First-principles data

RPBE gives carbon at an interstitial site (C_i) in Co (P63/mmc) (ferromagnetic phase, C at its ground-state site, 6 Co in its first shell) a shortest C-Co distance of 1.86 Å and a distance of C from the nearest ideal Co site of 1.77 Å.